{"compound": "clean (10-10) facet of GaN", "system": "etch step CCl4(g) → CCl3 (on 2 Ga) + Cl (on 1 Ga), where the CCl3 is held only through its Cl, with no bond from its C to the surface (CCl4 breaking its C-Cl bond), A_cell = 0.99 nm²", "method": "HSE06-D3(BJ)//r2SCAN+rVV10", "remark": "a structure isn't fully relaxed", "calculated thin-slab energy gap at the reaction saddle point, taking surface states into account [eV]": 0.70}
{"compound": "GaN/Si3N4 heterostructure formed on the polar surfaces of GaN", "system": "N atom (bonded to 1 N at 1.61 Å and 2 Si at 1.69 to 1.78 Å; 0.0 Å from the defect's centre; 3.6 Å into the amorphous Si3N4 from the interface at the Ga face (0001) of GaN) at an N dangling bond (backed by two Si) (charge +1; 3.6 Å into the amorphous Si3N4 from the interface at the Ga face (0001) of GaN) in a stack", "method": "HSE06 ΔSCF", "remark": "atoms' shifts narrowly missed their lab check; one small model of the interface; includes this model's interface dipole", "N 1s core-level shift relative to the mean binding energy inside defect-free GaN [eV]": 1.58}
{"compound": "diffusion of the pair of substitutional As and a vacancy on Si sites along the (103)[010] symmetric tilt grain boundary in C11b WSi2", "method": "PBEsol", "remark": "not checked against measurements", "ΔE_seg (reference: same defect in bulk WSi2, negative = segregation favored) [eV]": -1.11}
{"compound": "wet-etch step in which aqueous F⁻ breaks the Si-O bond of the SiO2 cluster model Si(OH)F2-OSiH3", "system": "4 additional explicit water molecules, 1 M etchant, associative mechanism", "method": "r2SCAN-D4/SMD//B3LYP-D4", "remark": "this method missed its lab check; the change with temperature is unreliable", "common logarithm of the transition-state theory (TST) rate per bond per second in 1 molar etchant at 80 °C": 4.7}
{"compound": "beta-Ga2O3", "space_group": "C2/m", "system": "Ca on Ga's site next to interstitial Li, charge +1, spin 1/2, on the Ga site with 6 O at a mean 2.00 Å, about C1 symmetry, nucleus: Ca with 6 O at 2.14 to 2.31 Å, part of the defect, 2.31 Å from the atom with the most spin", "method": "DD-PBE0 on HSE06 geometries", "remark": "the isotropic part lacks core polarization", "⁴³Ca Fermi contact coupling [MHz]": 2.04, "anisotropic ⁴³Ca hyperfine constant b (A∥ = a + 2b) [MHz]": -0.52}
{"compound": "amorphous Al2O3 on amorphous In3GaZn2O8", "system": "In atom (bonded to 5 O at 2.07 to 2.44 Å; 5.2 Å from the defect's centre; 0.6 Å into the amorphous Al2O3 from the interface) at an O vacancy with added H (charge +3; 0.9 Å into the amorphous In3GaZn2O8 from the interface) in a stack", "method": "PBEsol ΔSCF on HSE06 geometries", "remark": "atoms' shifts narrowly missed their lab check; one small model of the interface; includes a wider rearrangement of the stack; atoms move off their sites; the passivant doesn't stay bonded at the defect; a final state kept from drawing electrons into an empty level; includes this model's interface dipole", "ΔBE(In 3d) vs. the interior mean of defect-free amorphous In3GaZn2O8 [eV]": 1.30, "In 3d core-level shift in the initial-state approximation, relative to the average for atoms inside the amorphous In3GaZn2O8 in the absence of the defect [eV]": 1.08, "final-state contribution to the In 3d core-level shift relative to the mean line inside defect-free amorphous In3GaZn2O8 [eV]": 0.22}
{"compound": "amorphous InZnO_x (In/Zn = 1/3)", "system": "O atom (bonded to 5 Zn at 1.96 to 2.21 Å), pristine, quenched model 5", "method": "r2SCAN with semicore states", "remark": "such values missed their lab check; a learned potential made the glass", "electric quadrupole coupling constant C_Q of the O-17 nucleus [MHz]": 2.03}
{"compound": "a-In–Ga–Zn–O with cation ratio In:Ga:Zn = 3:2:1", "system": "O vacancy with one H 3.1 Å away (charge 0; as H on metal; the missing O was bonded to 2 In and 2 Ga; the metals nearest to the vacant site are Zn at 2.2 Å, In at 2.2 Å, In at 2.3 Å, In at 2.5 Å and Ga at 3.6 Å)", "method": "HSE06", "remark": "not checked against measurements; a learned potential made the glass; a separate and much higher structure than the next lower charge's; it may ionize in a larger cell", "energy above the average of the two neighbouring charge states (positive values indicate a form that is never stable) [eV]": 2.15}
{"compound": "reaction AlCpI2* → AlCpI* + I* on Al/Co-terminated CoAl(110)", "method": "harmonic transition-state theory on optB88-vdW//rev-vdW-DF2", "remark": "the same calculation in rev-vdW-DF2 missed its lab check on barriers; an adsorbate's ring lies on the surface, and has nearly left its metal; close to its periodic image, so may depend on the cell's size", "log10 of the backward rate constant in site⁻¹ s⁻¹ at 300 °C and unit coverages": 9.1}
{"compound": "a-In–Ga–Zn–O with cation ratio In:Ga:Zn = 2:1:2", "system": "In atom (neighbours O at 2.11, 2.11, 2.12, 2.21 and 2.24 Å; nearest metal Ga at 2.97 Å; 4.84 Å from the defect) at an O vacancy with one H 3.3 Å away (charge 0; as H on metal; the missing O was bonded to 1 In, 1 Ga and 1 Zn; the metals nearest to the vacant site are In at 1.7 Å, Zn at 2.1 Å, In at 2.2 Å, Ga at 3.4 Å and In at 3.5 Å)", "method": "HSE06 on r2SCAN geometries", "remark": "a learned potential made the glass; this form is never the stable one in HSE06", "l = 0 component of the spin population in the atom's PAW augmentation sphere [electrons]": 0.002, "p component of the local spin magnetization in the PAW sphere [electrons]": 0.001, "d spin density integrated over the atom's PAW sphere [electrons]": 0.001}
{"compound": "the reaction Ir(CH3C(O)CHC(CH2)O)(acac)2* → Ir(acac)2* + CH3C(O)CHC(CH2)O* on Ir(100)", "system": "acac: acetylacetonate", "method": "rev-vdW-DF2", "remark": "this method puts whole depositions too far uphill", "reaction energy with each species adsorbed separately [eV]": -1.23}
{"compound": "ZrHfO4", "space_group": "Cmmm", "system": "Gd_Zr", "method": "DD-RSH-CAM", "Gd displacement from the ideal lattice site, charge state +1 [Å]": 0.04}
{"compound": "AlTi2C", "space_group": "P63/mmc", "system": "N_i, NH3 and H2 partial pressures of 1 bar each, compound formation neglected", "method": "PBEsol on rescaled r2SCAN geometries", "remark": "not checked against measurements; beyond the dilute limit, so only a formal value", "log10 of the nitrogen solubility (atoms per host atom) at 100 °C": 7.5, "log10 of the nitrogen solubility (atoms per host atom) at 400 °C": 4.5, "log10 of the nitrogen solubility (atoms per host atom) at 800 °C": 3.2}
{"compound": "a-In–Ga–Zn–O with cation ratio In:Ga:Zn = 2:1:3", "system": "Zn atom (bonded to 4 O; 3.49 Å from the defect) at an O vacancy (charge 0; the missing O was bonded to 3 In and 1 Zn; nearest metals Zn at 1.9 Å, In at 1.9 Å, In at 2.1 Å, In at 2.3 Å and Ga at 3.3 Å)", "method": "LAK on r2SCAN geometries", "remark": "such values missed their lab check; a learned potential made the glass", "C_Q(⁶⁷Zn) [MHz]": 13.1}
{"compound": "a-In–Ga–Zn–O with cation ratio In:Ga:Zn = 4:1:1", "system": "O atom (neighbours In at 2.12 Å (which has 6 O), In at 2.15 Å (4 O), In at 2.22 Å (6 O), In at 2.33 Å (5 O); 2.38 Å from the defect) at an O vacancy (charge 0; the missing O was bonded to 4 In; nearest metals In at 1.6 Å, In at 1.9 Å, In at 2.0 Å, In at 2.7 Å and In at 3.6 Å), spectral broadening 1 eV, measured ZnO peak used as the energy calibration standard", "method": "r2SCAN with a full core hole", "remark": "such values missed their lab check; a learned potential made the glass", "onset energy of the oxygen K-edge NEXAFS spectrum at the 0.25 Mb level [eV]": 530.94, "O K-edge XAS centroid (528–548 eV) [eV]": 538.19, "position of the 1st of 4 absorption peaks at the O K edge [eV]": 533.2, "position of the 2nd of 4 oxygen K-edge absorption peaks [eV]": 535.1, "position of the 3rd of 4 oxygen K-edge X-ray absorption peaks [eV]": 539.1, "location of the 4th of 4 maxima in the O K-edge absorption cross-section [eV]": 544.2}
{"compound": "MgZnO2 (Pmc21) with Ga on 6.25% of the Mg sites (1.3×10²¹ cm⁻³)", "system": "ordered alloy, periodic array of neutral dopants, at the undoped r2SCAN lattice, no spin-orbit coupling", "method": "LAK on r2SCAN geometries", "remark": "not checked against measurements", "doped-to-undoped band velocity ratio at the Fermi surface, corrected for supercell band folding": 0.99, "band-unfolding weight on the Fermi surface [%]": 94, "Ga-projected weight of the band at EF [%]": 4.7, "replaced-atom character of the undoped band at the Fermi surface [%]": 0.6}